Crystal & Symmetry & System & Theory & Remark & Result \\
\hline
CeLaTa$_{2}$Se$_{2}$ & P4mm & - & MS2 & - & calculated bandgap 0.00 eV \\
CoCu & P4/mmm & 3 + 3 superlattice & EAM (force field) & - & volume per atom 11.5 Å3/atom \\
GaSe & - & sheet, two layers, turned 180°, Se over a hollow & r²SCAN+D3(BJ) & - & electron affinity χ 3.76 eV \\
cadmium dibromide (CdBr$_{2}$) & - & 2D slab, two layers, turned 180°, Br over Br & HSE06 & - & calculated direct band gap 4.327 eV \\
HfTiCN & P3m1 & 1 + 1 superlattice & RPBE & doubtful: it includes the strain energy of another functional's geometry & formation energy from the elements -1.00 eV per atom \\
HfZrNbN$_{3}$ & P3m1 & - & r²SCAN & - & formation energy from the elements -1.66 eV per atom \\
CeYCu$_{2}$Zn$_{2}$P$_{4}$ & Pc & 2 + 2 superlattice & PBE & - & D(E) averaged from about 0.4 eV below to about 0.4 eV above E$_{F}$ 0.494 states/eV per atom; spin polarisation in the vicinity of the Fermi level 72.28 %; largest atomic spin magnetic moment 0.763 Bohr magnetons \\
WSTe & - & 2D slab, two layers, parallel, S over W & r²SCAN & doubtful & VBM depth below vacuum 3.22 eV \\
MoSe2 & - & sheet, two layers, parallel, Se over Se & HSE06@PBE & - & calculated bandgap 1.91 eV \\
ordered Zn$_{0.5}$Cd$_{0.5}$Te & P$\bar{4}$m2 & - & PBEsol & - & volume per atom 31.0 Å3/atom \\
PdPtCd$_{4}$Zn$_{2}$ & Pmm2 & 1 + 1 superlattice & PBE & - & formation energy from the elements -0.20 eV per atom \\
NaAgAu$_{2}$O$_{2}$ & Cmme & 2 + 2 superlattice & PBEsol & - & ρ 8.644 g/cm³; average nearest-neighbor distance ⟨d$_{NN}$⟩ 2.042 Å; cell length a 6.639 Å; b lattice parameter 7.529 Å; c-axis lattice parameter 17.12 Å; average bond length from Ag to its 2 closest atoms 2.107 Å \\
MoWGe$_{2}$Si$_{2}$ & Amm2 & 1 + 1 superlattice & LDA & - & average bond length from Mo to its 10 closest atoms 2.643 Å \\
Sb$_{2}$Se$_{2}$Te & - & 2D slab, two layers, parallel, Se over Te & HSE06 & - & electron affinity χ 4.64 eV \\
GaAl2PAs2 & Imm2 & - & PBE & - & hole conductivity effective mass (directional harmonic mean) 0.219 mₑ \\
Ti$_{4}$Al$_{2}$BiSb & Pmm2 & 2 + 2 superlattice & SCAN & - & D(E) averaged from about 0.4 eV below to about 0.4 eV above E$_{F}$ 0.708 states/eV per atom \\